Calculated properties

IGZO in #10, P$_{\mathrm{O}}$ defect, Ga and Zn ordered in rows, charge +2, spin 1/2, on the O site with 2 Ga and 2 Zn at a mean 2.03 Å, about C1 symmetry, nucleus: In with 6 O at 2.06 to 2.38 Å, 3.06 Å from the atom with the most spin | PBEsol on HSE06 geometries (remark: this charge is never the stable one; the isotropic part lacks core polarization) | A$_{iso}$(¹¹⁵In): 120 MHz | axial hyperfine parameter b for indium-115 (with A∥ = a + 2b): 6.55 MHz
bare Si(100), with buckled dimers (p(2×2)), intact adsorbed pyrrole, coverage 0.85 per nm² | r2SCAN on r2SCAN+rVV10 geometries | ΔE$_{vac}$ relative to the adsorbate-free surface: -0.62 eV
hydroxylated α-Al$_2$O$_3$(0001) surface (15.3 bridging OH nm⁻²), reaction O-SiMe3* + Al2Me6 → O-Al2Me5* + SiMe4 (inhibitor's displacement; following O-H* + SiMe3(NMe2) → O-SiMe3* + HNMe2; the grafted Si is bonded to one O of the surface), 1.37 nm² surface cell | ωB97M-V//r2SCAN+rVV10 (remark: not checked against measurements; other bonds change too) | energy of the separated products relative to the separated reactants: -0.70 eV | energy of reaction from isolated reactants to adsorbed products, before any product desorbs: -1.31 eV | energy of desorption of the gaseous product: 0.61 eV
formation of Rh(NH$_2$)$_2$Cl(CO)$_2$ from RhCl(CO)$_2$ and N$_2$H$_4$ by gas-phase oxidative addition | PW6B95-D3(BJ)//ωB97X-D3(BJ) (remark: the same calculation in ωB97M-V missed its lab check on transition metals' reaction enthalpies) | ΔH$_r$(T = 298 K): -27.6 kJ/mol
one Co atom on free-standing monolayer 1H-WSe2 with one Se vacancy in the upper face | RPBE on r2SCAN+rVV10 geometries (remark: the same calculation in r2SCAN+rVV10 missed its lab check) | depth of the deepest binding site below the free-atom energy (positive if bound): 3.19 eV | saddle-point energy for passing through, measured from the free-atom limit: -0.51 eV | energy relative to an adatom on the pristine sheet at its deepest site: -1.89 eV | energy at the through-sheet saddle point with respect to an adatom on the defect-free sheet: 0.79 eV
loss of one F atom from adsorbed MoF$_6$ to the Mo(110) surface, leaving MoF$_5$* and F*, at a fluorine precoverage of 7.1 atoms per nm², surface cell area 1.12 nm² | harmonic transition-state theory on r2SCAN+rVV10//rev-vdW-DF2 (remark: the same calculation in rev-vdW-DF2 missed its lab check on clean surfaces' barriers; the layer rearranges into a higher form than its reference, and a lower one may exist; it may split as it lands; no saddle, as the path falls straight to the products; further bonds break past the saddle) | log₁₀(k_−1/s⁻¹), reverse step, per site with θ = 1 for each reacting adsorbate, T = 300 °C: -3.1
non-crystalline SiO$_2$ with 4.1 surface OH groups per square nanometer, tricarbonyl(2,3-dimethylbutadiene)ruthenium adsorbed on a full inhibitor layer of acetic acid (bound by AcOH + OH* → C2H3O2* + H2O; 3.4 per nm²), 1.45 nm² supercell | HSE06-D3(BJ)//r2SCAN+rVV10 (remark: not checked against measurements; one patch of a glass that a learned potential made; the slab has a lower form) | energy change on adsorption of the intact molecule (negative if bound): -0.78 eV
Nb_W defect in freestanding single-layer 2H-WSe$_2$ at +2% biaxial strain | DFT-HSE06 (remark: such sites, shapes and spins missed their lab check) | shortest Nb–Se interatomic distance at charge +1: 2.58 Å | Bader charge on Nb (q = +1): 1.54 e | total magnetic moment (spin only) in charge state 0: 1 μ_B | shortest Nb–Se interatomic distance at charge 0: 2.56 Å | Bader charge on Nb (q = 0): 1.53 e | total magnetic moment (spin only) in charge state -1: 0.0 μ_B
Ru(0001), with a quarter layer of O in hcp hollows (2×2), O atom (bonded to Ru) of intact adsorbed RuO4, coverage 0.99 per nm² | RPBE ΔSCF on r2SCAN+rVV10 geometries (remark: its lab check passed, but had no case like this; partly dissociated, with a bond stretched by over 18%; at best metastable, as a reacted form is lower) | E$_B$(O 1s) (E$_F$ = 0, calibrated to one experimental line): 529.74 eV
gaseous Me2CO, name: acetone | CCSD(T)//ωB97X-D3(BJ) | vertical ionization potential: 9.81 eV | adiabatic IE: 9.68 eV
a-Si$_3$N$_4$ slab terminated by NH$_2$ (4.3 nm⁻²) and NH (4.3 nm⁻²), reaction [C4H7O2]* + Ru(tmm)(CO)3 → [C4H7O2]Ru(tmm)(CO)2* + CO (Ru(tmm)(CO)3 = tricarbonyl(trimethylenemethane)ruthenium) at a full inhibitor layer of butanoic acid (bound by nPrCOOH + NH2* → C4H7O2* + NH3; 4.3 per nm²), 1.16 nm² supercell, gas pressure 10 Pa | transition-state theory on rev-vdW-DF2//r2SCAN+rVV10 (remark: not checked against measurements; its edge-sharing tetrahedra may be unusually reactive; one patch of a glass that a learned potential made; the slab has a lower form; with estimated vibrations) | Arrhenius activation energy E$_a$ with the adsorbed state as initial state, T = 250 °C: 2.38 eV | log10(k/s⁻¹) from the adsorbed state at 250 °C: -9.4 | lg(k$_{rev}$/s⁻¹), T = 250 °C: 12.3 | log10 of the reaction probability at 250 °C: -23.2
elementary step CH$_3$CH(CH$_3$)NC(CH$_3$)NC(CH$_2$)CH$_3$* + O* → CH$_3$CH(CH$_2$)NC(CH$_3$)NC(CH$_2$)CH$_3$* + OH* on Cu(111) | RPBE//rev-vdW-DF2 | ΔE‡ from the separately adsorbed reactants: 1.41 eV
aqueous equilibrium [Al(H2O)6]³⁺ + C6H6NO6³⁻ ⇌ [Al(C6H6NO6)(H2O)2] + 4 H2O, ligand, in any protonation state: nitrilotriacetate | PBE0-D3(BJ)/SMD//B3LYP-D4 with 12 explicit outer waters (remark: the same calculation in ωB97M-V/SMD missed its lab check; the method's mean absolute error on like measurements is 2.2 log units) | common logarithm of the equilibrium binding constant at 25 °C: 26.2
silicon carbide in #186, V_C at the Si-core 30° Shockley partial dislocation on the basal plane, 4H polytype, Burgers vector 1/3⟨1-100⟩, line along ⟨11-20⟩, glide plane (0001), core structure: glide set, with its core atoms paired along the line, one defect per 12.3 Å of line | DFT-r2SCAN (remark: not checked against measurements) | bulk defect level (-1/-2) above E$_v$: 2.36 eV
wurtzite GaN with Zn on 25% of the cation sites and Mo on 8.33% of the cation sites, stress-free, one quasi-random Ga32Zn12Mo4N48 cell | DFT-HSE06 (remark: this method missed its lab check) | calculated electronic band gap (counting any defect levels): 1.0 eV
N on O's site in amorphous In-Ga-Zn oxide (In:Ga:Zn = 2:1:2), at an O site originally bonded to Zn at 2.03 Å, Zn at 2.08 Å, In at 2.11 Å, In at 2.25 Å, Fermi level at the conduction band minimum, against ½N2 and ½O2 | DFT-HSE06 (remark: a learned potential made the glass; not checked against measurements, and a related check on crystals missed; a single hole may be bound too weakly; one site in one model) | defect formation energy E^f[X^q] for q = 0: 4.65 eV